Computed values

Formula & Space group & System & Functional & Remark & Result \\
\hline
ring-opening reaction of cyclo[CH(O)CHCHCHCH]* to adsorbed CHCHCHCH(CH)O over Mo(111) & - & - & RPBE//rev-vdW-DF2 & - & activation barrier relative to the adsorbed reactant 1.15 eV \\
a Ge dangling bond (backed by two Si and one Ge) near the interface of SiO2 on relaxed Si0.5Ge0.5(001) & - & 0.9 Å into the Si0.5Ge0.5 from interface 1, total charge +1, reaction: Ge-H + H on an anion → bare Ge + H2 & r²SCAN & one path at one site in one model; the reactants have a lower arrangement; the same calculation in HSE06 missed its lab check & E_IS relative to isolated DB⁰ + H2(g) + h⁺ at the Si0.5Ge0.5 VBM 0.49 eV \\
a-GaZnO (Ga:Zn = 5:1) & - & Ga atom (bonded to 4 O; 3.69 Å from the defect) at an O vacancy holding two H (charge 0; as two H on metals; the missing O was bonded to 3 Ga; nearest metals Ga at 1.6 Å, Ga at 2.0 Å, Ga at 2.1 Å, Ga at 3.5 Å and Ga at 3.5 Å) & r²SCAN & such values missed their lab check; a learned potential made the glass & gallium-71 quadrupolar coupling C_Q 27.5 MHz; quadrupole asymmetry parameter η 0.35 \\
clean Si(001)-2×1, strained by +3.0% in its plane & - & neutral Ge atom on Si's site, 2.51 nm² cell & rev-vdW-DF2//r²SCAN+rVV10 & r2SCAN+rVV10 missed its lab check & ΔE_seg (L9 → L6), <0 favourable 0.00 eV \\
the aqueous cleavage of the Ge-Si bond of Ge(OSiH3)(SiH3)2-SiH3 (a cluster model of SiGe under its native oxide) by HF & - & 3 further explicit waters, etchant at 1 mol/L, direct path with no adduct & B3LYP-D4/C-PCM & this method missed its lab check; ωB97M-V's barriers for Ge and SiGe are far above those from measured etch rates & Gibbs free energy at 25 °C of the upper point relative to the lower point (points taken from the ωB97M-V barrier) 165.4 kJ mol⁻¹ \\
gas-phase reaction Hf(NH2)(NMe2)3 → Hf(NMe2)3 + NH2 & - & - & ωB97M-V//PBE0-D3(BJ) & not checked against measurements & bond dissociation enthalpy at 298 K 449.4 kJ mol⁻¹; Gibbs energy change on reaction at 298 K and 1 bar 407 kJ mol⁻¹; Gibbs energy change on reaction at 500 K and 1 bar 377 kJ mol⁻¹; Gibbs energy change on reaction at 700 K and 1 bar 348 kJ mol⁻¹ \\
near-interface oxygen vacancy in a-Al2O3/a-InGa3Zn2O8 & - & at a depth of 5.0 Å in amorphous InGa3Zn2O8 from interface 1, with 2 Ga and 2 Zn nearest neighbors & HISS & one site in one model; includes a wider rearrangement of the stack; not converged with the cell's size; a lower structure may be missing; the same calculation in HSE06 missed its lab check & effective Hubbard correlation energy U of the defect at charge +1 -1.04 eV \\
acid-assisted Ge–F hydrolysis of Ge(OH)3-F in water (acid: H3O⁺) & - & 3 additional explicit H₂O, etchant at 1 mol L⁻¹, associative reaction path & LC-ωPBE-D3(BJ)/SMD//B3LYP-D4 & this method missed its lab check; the change with temperature is unreliable; probably too high, as the hydronium must stay beside the bond & per-bond log10 TST rate (rate in s⁻¹) for 1 M etchant at T = 80 °C 0.3; per-bond log10 TST rate (rate in s⁻¹) for 1 M etchant at T = 160 °C 0.6 \\
Bi_4 on Ru(0001)-(2×2)-O (0.25 ML, hcp sites) & - & most stable structure that is 3D or stands on the surface & r²SCAN+rVV10 & the slab's magnetism may be an artefact & minimum Bi-Bi interatomic distance in the cluster 3.01 Å; distance to the nearest surface Ru atom 2.74 Å; q_B(cluster) 0.89 e; m_s of the cluster (Hirshfeld, net) 0.0 μ_B; cluster adhesion energy referenced to the unrelaxed gas-phase cluster in its supported shape (positive means bound) 7.73 eV \\
one Ge atom filling a single Ta vacancy 4.2 Å beneath the Si-terminated (10-12) facet of TaSi2 & - & - & r²SCAN+rVV10 on rescaled rev-vdW-DF2 geometries & the same calculation in rev-vdW-DF2 missed its lab check on pure metals & ΔE_sub (Ge from Ge(s), Ta to Ta(s)) 4.80 eV \\
wurtzite GaN alloyed with Sc at 41.7% of the cation sites & - & film orientation (0001), 0% biaxial strain, Ga28Sc20N48 simulation cell, one quasi-random structure & r²SCAN+rVV10 & not checked against measurements & k_t^2 13.9 % \\
gas-phase dissociative ionization e⁻ + EtNH2 → NHEt + H⁺ + 2 e⁻ & - & parent molecule: ethylamine & B2GP-PLYP-D3(BJ)//ωB97X-D3(BJ) & this method's mean absolute error is over its lab check's limit & 0 K thermochemical threshold energy 17.70 eV \\
Pca2_1 HfO2 (001) slab in vacuum (6 cation layers) & - & polar axis c, with 1 × (O²⁻ added on the positive face and O²⁻ taken off on the negative face) per 26 Å² cell, faces named by its polarization as cut & r²SCAN+rVV10 & not checked against measurements; the film left that phase as it relaxed, and what it became depends on the search & mean cation Bader charge Q_B in cation layer 1 from the positively polarised surface 2.59 e; mean cation Bader charge Q_B in cation layer 2 from the positively polarised surface 2.65 e; mean cation Bader charge Q_B in cation layer 3 from the positively polarised surface 2.65 e; mean cation Bader charge Q_B in cation layer 4 from the positively polarised surface 2.65 e; mean cation Bader charge Q_B in cation layer 5 from the positively polarised surface 2.65 e; mean cation Bader charge Q_B in cation layer 6 from the positively polarised surface 2.59 e \\
a-Al2O3 (7.2 OH/nm²) & - & MoO2Cl2 adsorbed on a full inhibitor layer of bis(dimethylamino)dimethylsilane (bound by SiMe2(NMe2)2 + H* → SiC4H12N* + C2H7N; 1.8 per nm²), 1.11 nm² supercell, gas pressure 10 Pa & transition-state theory on rev-vdW-DF2//r²SCAN+rVV10 & not checked against measurements; one patch of a glass that a learned potential made; the slab has a lower form; with estimated vibrations & lg θ_eq for molecular adsorption at 400 °C, with no reactions considered -4.7 \\
YAl3N4 & Cm & Hf on Al's site, an ordered alloy, on the 2a site with 4 N neighbours at a mean 1.95 Å & DD-RSH-CAM & - & distance between Hf and its nearest neighbor N in the +1 charge state 2.01 Å; distance of the Hf atom from the lattice site, charge +1 0.16 Å; distance between Hf and its nearest neighbor N in the 0 charge state 2.05 Å; distance of the Hf atom from the lattice site, charge 0 0.17 Å \\
gas-phase reaction Rh(iPr-amd)(CO)2 + H2 → RhH(CO)2 + HiPr-amd & - & iPr-amd: N,N'-diisopropylacetamidinato & PBE0-D3(BJ) & - & transition-state imaginary wavenumber (magnitude) 196 cm-1; length of the cleaving H-H bond at the saddle point 0.832 Å; d(Rh-N) of the breaking bond in the transition state 2.584 Å; interatomic distance between nitrogen and hydrogen in the transition state, for the bond that forms 1.818 Å; interatomic distance between rhodium and hydrogen in the transition state, for the bond that forms 1.857 Å \\
amorphous phase of InGaZnO4 (270 K/ps quench) & - & O atom (bonded to 1 In and 2 Zn; 3.51 Å from the defect) at interstitial H (charge -1; as H on metal; nearest metals Zn at 1.7 Å, Zn at 1.7 Å, Zn at 2.4 Å, Zn at 2.5 Å and Zn at 3.0 Å) & r²SCAN & not checked against measurements; a learned potential made the glass; usually not the lowest form at this charge; without the cell's charged background, about 0.2 eV higher per unit of positive charge; with the core hole its sign may differ & initial-state O 1s core-level shift (CLS) from the mean O binding energy in the defect-free film -0.91 eV; initial-state O 1s core-level binding energy shift relative to the same atom in the defect-free structure -0.45 eV \\
reaction SiH2N(CH3)2* → N(CH3)2* + SiH2* on Si-terminated IrSi(011) (axes b < a < c) & - & - & r²SCAN+rVV10//rev-vdW-DF2 & the same calculation in rev-vdW-DF2 missed its lab check & activation barrier relative to the adsorbed reactant 0.61 eV \\
Ca/Hf co-doped rocksalt GaN with 12.5% Ca and 12.5% Hf on the cation sites & - & fully relaxed Ga36Ca6Hf6N48 supercell, one special quasi-random structure & r²SCAN+rVV10 & - & V per cation 21.93 Å³ \\
the reaction SiIN(CH3)2* → SiN(CH3)2* + I* on Si-terminated C54-TiSi2(111) & - & - & optB88-vdW//rev-vdW-DF2 & not checked against measurements & reaction energy relative to isolated adsorbed species, without coadsorbate interactions 0.17 eV \\
amorphous mixed oxide of indium, gallium and zinc in the atomic proportions 4:1:1 & - & O atom (neighbours Ga at 1.90 Å (which has 6 O), Zn at 1.96 Å (5 O), In at 2.02 Å (5 O); 3.18 Å from the defect) at an O vacancy (charge +2; the missing O was bonded to 3 In and 1 Zn; nearest metals In at 2.4 Å, In at 2.6 Å, Zn at 2.6 Å, In at 2.7 Å and In at 3.3 Å), broadened by 1 eV, energy scale aligned to the experimental peak of ZnO & r²SCAN with half a core hole & not checked against measurements; a learned potential made the glass & O K-edge σ_abs at peak 1 of 3 1.11 Mb; cross section at the 2nd of 3 maxima in the O K-edge NEXAFS 0.79 Mb; O K-edge XAS peak height (absolute cross section, 3rd of 3 peaks) 0.83 Mb \\
amorphous In-Ga-Zn oxide (In:Ga:Zn = 1:1:4) & - & O atom (bonded to 2 In and 1 Ga; to 3 In and 1 Ga without the defect; 2.18 Å from the defect) at an O vacancy (charge +2; the missing O was bonded to 1 In, 1 Ga and 1 Zn; nearest metals Ga at 1.9 Å, In at 2.1 Å, Zn at 2.3 Å, Zn at 3.2 Å and Zn at 3.3 Å) & HSE06 on r²SCAN geometries & such values missed their lab check; a learned potential made the glass; includes a lasting rearrangement of the glass & ¹⁷O quadrupole coupling constant (C_Q) 4.37 MHz \\
CCC on Al/Co-terminated CoAl(110) & - & - & rev-vdW-DF2 & the program warned about an electronic state & net Bader charge of the adsorbate -1.82 e; work function change upon adsorption at one adsorbate per 0.91 nm² 0.11 eV; maximum harmonic vibrational wavenumber of the adsorbate 1463 cm-1 \\
polar orthorhombic (Pca21) Hf0.5Zr0.5O2 with In on 18.8% of the cation sites and compensating vacancies on 4.69% of the O sites & - & stress-free, one quasi-random Hf13Zr13In6O61 cell, uniform polarization reversal with the polar and spacer layers swapping roles & GGA-PBEsol & the same calculation in r2SCAN+rVV10 missed its lab check; the polar phase is strongly distorted; a more distorted form of the stress-free polar phase is lower; real films switch at far lower fields & E_c,int from the path's maximum slope, forward direction 9.3 MV/cm; intrinsic coercive field from the maximum slope of the switching path, backward 7.5 MV/cm \\
amorphous Ga2O3 & - & O atom (bonded to 3 Ga; 3.52 Å from the defect) at an O vacancy holding one H (charge +1; as H on metal; the missing O was bonded to 3 Ga; nearest metals Ga at 1.8 Å, Ga at 2.0 Å, Ga at 2.9 Å, Ga at 3.0 Å and Ga at 3.4 Å) & r²SCAN & such values missed their lab check; a learned potential made the glass & ¹⁷O quadrupole coupling constant (C_Q) 4.44 MHz; quadrupole asymmetry parameter η 0.19 \\
gas-phase reaction MnEt(CO)5 → Mn(CO)5 + Et & - & - & a collision-limit estimate on PBE0-D3(BJ) & not checked against measurements & log₁₀ of the upper-bound high-pressure-limit rate coefficient in s⁻¹ at 200 °C 2.1; log₁₀ of the upper-bound high-pressure-limit rate coefficient in s⁻¹ at 300 °C 5.2; log₁₀ of the upper-bound high-pressure-limit rate coefficient in s⁻¹ at 400 °C 7.4 \\
a free-standing (0001) film of 4 cation layers cut from layered hexagonal (P63/mmc) AlN & - & indexed on a 3.3 × 3.3 × 4.1 Å cell, bare & LDA on r²SCAN+rVV10 geometries & not checked against measurements & surface formation energy (mean of both faces) 1.1 J/m2; energy relative to bulk wurtzite (P63mc) 503.5 meV per cation; energy of the crystal that it was cut from relative to the bulk wurtzite (P63mc) phase 177.8 meV per cation; unsigned vacuum potential jump ΔV_vac between opposite faces 0.00 eV \\
CO adsorbed on Rh(111) with an O precoverage of 9.9 nm⁻² & - & surface cell area 1.01 nm² & rev-vdW-DF2 & this method missed its lab check on clean surfaces; the layer rearranges into a higher form than its reference, and a lower one may exist; the search may have missed a lower arrangement of the layer & ΔE_ads (negative for stable adsorption) -1.21 eV; change in adsorption energy relative to the clean surface (positive = weaker binding) 0.89 eV \\
adsorbed (CH3)3CNH on ε-TaN(10-11) (N termination) & - & - & rev-vdW-DF2 & - & d_min(N–Ta), adsorbate N to surface Ta 2.12 Å; max. C-C bond length (adsorbate) 1.54 Å; internal C-N bond length of the adsorbate 1.50 Å \\
rubidium silver selenide (RbAg5Se3) & P4/nbm & r²SCAN geometry & HSE & its Fermi surface is small, so slight doping could change this greatly & Sharvin conductance per unit area through the (001) plane 0.00217 ×10¹⁵ S/m²; Sharvin conductance per unit area through the (100) plane 0.00299 ×10¹⁵ S/m²; Sharvin conductance per unit area through the (110) plane 0.00290 ×10¹⁵ S/m²; Sharvin conductance per unit area through the (101) plane 0.00286 ×10¹⁵ S/m²; Sharvin conductance per unit area through the (111) plane 0.00284 ×10¹⁵ S/m² \\
intermetallic ScAl & Pm-3m & Al_{Sc} & r²SCAN + dilute-defect thermodynamics with r²SCAN vibrations & not checked against measurements & log10 of the equilibrium defect concentration per lattice site at 400 °C in the stoichiometric crystal -6.4; base-10 logarithm of the equilibrium number of defects per lattice site at 400 °C in off-stoichiometric material with 0.2 at.% excess aluminum -2.7; base-10 logarithm of the equilibrium number of defects per lattice site at 400 °C in off-stoichiometric material with 0.2 at.% excess scandium -9.9 \\
aqueous [Ru(C3H4N2)(OH)(H2O)4]⁺ ion & - & octahedral, singlet, ligand bound by 1 ring N, protonated at ring N; ligand, in any protonation state: pyrazole & B3LYP-D4/C-PCM with no outer waters & - & largest harmonic wavenumber 3816 cm-1 \\